Calculated properties

| compound | theory | energy change from the start [eV] |
|---|---|---|
| Si: the Si(001) surface with 2 C and 1 O added, structure f3a5b4 | PBEsol | -0.76 |